Computed values

zincblende GaAs in F-43m, interstitial tungsten atom, charge +2, spin 1, about C3v symmetry, nucleus: As with 4 Ga at 2.46 to 2.55 Å and 1 W at 2.85 Å, 2.85 Å from the atom with the most spin, mean of 3 alike by DFT-HSE06 (remark: the isotropic part lacks core polarization; in a test radical the isotropic part was over 25% off the all-electron value) => principal ⁷⁵As hyperfine value (smallest in size) -4.72 MHz, principal ⁷⁵As hyperfine value (middle in size) 9.00 MHz, principal ⁷⁵As hyperfine value (largest in size) -16.8 MHz